{"compound": "a-HfO2 with an OH site density of 6.7 sites/nm²", "system": "reaction Si3H8 → SiH(SiH3)2* + H*, 1.19 nm² periodic slab model", "method": "rev-vdW-DF2//r2SCAN+rVV10", "remark": "not checked against measurements; one patch of a glass that a learned potential made", "ΔE, separated reactants → adsorbed products [eV]": 0.40}
{"compound": "TiN(100) (clean surface)", "system": "reaction Mo(MeCp)(CO)2(NO) → O* + C8H7MoNO2* (Mo(MeCp)(CO)2(NO) = dicarbonyl(methylcyclopentadienyl)(nitrosyl)molybdenum) at a full inhibitor layer of bis(dimethylamino)dimethylsilane (bound by SiMe2(NMe2)2 → SiC4H12N* + C2H6N*; 1.1 per nm²), supercell area 1.78 nm², p_gas = 10 Pa", "method": "transition-state theory on rev-vdW-DF2//r2SCAN+rVV10", "remark": "not checked against measurements; from a constrained structure, not a true saddle; its electronic state is in doubt; the rate leaves out the wait in a deeper state, so may be far too fast; the top may be a constrained point on the way into the layer; the top may be too high; with estimated vibrations", "log10 of the net turnover frequency in s⁻¹ at 150 °C, neglecting competing reactions": -2.7, "log10 of the net turnover frequency in s⁻¹ at 250 °C, neglecting competing reactions": -2.8}
{"compound": "clean Ru(0001) surface", "system": "reaction Ru(acac)3 → Ru(acac)2* + acac* (Ru(acac)3 = tris(acetylacetonato)ruthenium) at a full inhibitor layer of acetic acid (bound by AcOH → C2H3O2* + ½ H2; 7.6 per nm²), supercell area 1.57 nm², p_gas = 10 Pa", "method": "transition-state theory on r2SCAN+rVV10", "remark": "not checked against measurements; a surface atom is drawn up, over an unknown barrier; from a constrained structure, not a true saddle; the final products' energy is unknown; with estimated vibrations", "log10 of the net turnover frequency in s⁻¹ at 150 °C, neglecting competing reactions": -69.2, "log10 of the net turnover frequency in s⁻¹ at 250 °C, neglecting competing reactions": -57.4, "log10 of the net turnover frequency in s⁻¹ at 350 °C, neglecting competing reactions": -49.3}
{"compound": "clean W(110) surface", "system": "WOCl4 adsorbed on a full inhibitor layer of (dimethylamino)trimethylsilane (bound by SiMe3(NMe2) → SiC5H14N* + ½ H2; 2.0 per nm²), supercell area 1.48 nm², p_gas = 10 Pa", "method": "transition-state theory on r2SCAN+rVV10", "remark": "not checked against measurements; with estimated vibrations", "log10(θ) at adsorption-desorption equilibrium for the intact molecule, 400 °C, reactions ignored": 0.0}